First-principles data

VASP (HSE06 single points, Freysoldt) predicts that lone Zr in HfO2, 4 nm on 1.4 nm of SiO2 has an E_binding of 0.000 eV, a log₁₀ ΔV_GS(th) (mV) of -0.136, a log₁₀ of the leakage current density through the gate stack in A/cm² of -4.74 and a log10 of the RTN magnitude in µV of 2.48.